Calculated properties

CCSD(T)//ωB97X-D3(BJ) gives the gas-phase dissociative electron attachment e⁻ + Mo(NtBu)Me → Mo(NtBu) + CH3⁻ (remark: not checked against measurements; some of this molecule's thresholds have a large triples correction; a ground state's spin is unsure; spin-contaminated) a thermochemical onset at 0 K of 2.70 eV.
rev-vdW-DF2 predicts that an adlayer of OH on Al/Cu-terminated η2-CuAl(001) (axes b < c < a) (supercell area of 1.23 nm²) (remark: not checked against measurements; the surface itself rearranges) has an average formation energy per adsorbed species at 4.1 per square nanometre, relative to H2O and H2 in the gas phase of -1.54 eV and an average formation energy per adsorbed species at 6.5 per square nanometre, relative to H2O and H2 in the gas phase of -1.52 eV.
r²SCAN+rVV10 predicts that the band of the antisymmetric Ru-C stretch of CH bonded to two C and Ru (one mode per cell) at the reacting site before the step O-Ru(EtCp)* + N2H4 → O-Ru(NHNH2)* + EtCpH (earlier: Ru(EtCp)(dmpd) binds at O-H and loses dmpd as Hdmpd; dmpd = 2,4-dimethylpentadienyl) on α-cristobalite SiO2(101) surface with 4.9 single silanol groups per nm² (1.6 nm² surface cell) (remark: such values missed their lab check in r2SCAN+rVV10; less sure, as it couples to atoms that were held) has a ν̃_harm of 502 cm-1.
transition-state theory with Eckart tunneling on r²SCAN-D4//ωB97X-D3(BJ) gives the gas-phase ligand exchange Ru(CH2CHCH2)2(cod) + BH3 ⟶ RuH(CH2CHCH2)(cod) + BH2CH2CHCH2 (cod: 1,5-cyclooctadiene) (remark: not checked against measurements; one step's saddle wasn't found in DFT) a decadic logarithm of the reaction rate constant in cm³ per molecule per second at 100 °C in the high-pressure limit of -19.1, a decadic logarithm of the reaction rate constant in cm³ per molecule per second at 200 °C in the high-pressure limit of -17.9, a decadic logarithm of the reaction rate constant in cm³ per molecule per second at 300 °C in the high-pressure limit of -17.1 and a decadic logarithm of the reaction rate constant in cm³ per molecule per second at 400 °C in the high-pressure limit of -16.5.
hybrid DFT (HSE06) gives interstitial O near the interface of amorphous La2O3 on amorphous SiO2 (4.8 Å into the amorphous SiO2 from interface 2, bonded to 1 O + 1 Si at charge 0, bonded to 2 Si at charge -2, Fermi level at the VBM of amorphous La2O3, against O2 molecules) (remark: one site in one model; not checked against measurements) an E_f (q = 0) of 1.46 eV and an E_f (q = -1) of 3.19 eV.
PW6B95-D3(BJ)//ωB97X-D3(BJ) gives the gas-phase oxidative addition Ru(Me-amd)2(CO) + CH3OH → RuH(Me-amd)2(CH3O)(CO) (Me-amd: N,N'-dimethylacetamidinate) (remark: the same calculation in ωB97M-V missed its lab check on transition metals' reaction enthalpies; the path may end in a higher isomer of the product) an enthalpy of reaction at 298 K of 31.4 kJ/mol.
rev-vdW-DF2//r²SCAN+rVV10 gives the reaction CH3* + H* → CH4(g) (recombinative desorption) at facing atoms of two dimer rows (Ge-CH3 and Ge-H) on otherwise clean Ge(001)-2×1 (2.56 nm² cell) (remark: r2SCAN+rVV10 missed its lab check on barriers) a ΔE‡ of 1.72 eV and a reverse barrier height with respect to the products in their adsorbed state of 1.66 eV.
LC-ωPBE-D3(BJ)/SMD//B3LYP-D4 predicts that the aqueous cleavage of the Si-O bond of Si-OH at a corner of the cage Si4O6, whose other corners bear H (a cluster model of SiO2) by water (helped by H3PO4) (plus 3 explicit H2O, etchant conc. 1 M, proceeding associatively) (remark: this method missed its lab check) has a G_rel of the reactant complex (RC) at 25 °C, with the infinitely separated reactants set to zero of 10.7 kJ/mol, an activation free energy from the separated reactants to the first transition state (Si–O bond formation) at 25 °C of 49.0 kJ/mol, a Gibbs free energy at 25 °C of adduct intermediate Int1 referenced to the infinitely separated reactants of 31.5 kJ/mol, a G_rel of the 3rd intermediate (adduct, T = 25 °C, zero at isolated reactants) of 33.0 kJ/mol, a ΔG(isolated reactants → Si–O cleavage TS4) at 25 °C of 50.0 kJ/mol and a free energy of the product complex with respect to the isolated reactants at 25 °C of 14.0 kJ/mol.